Calculated properties

α-alumina [R-3c], Ir interstitial defect, charge 0, spin 1/2, about C1 symmetry by PBEsol on HSE06 geometries (remark: this charge is never the stable one) -> integrated spin density summed over all Al sites 0.00 electrons, integrated spin density summed over all Ir sites 0.69 electrons, integrated spin density summed over all O sites 0.30 electrons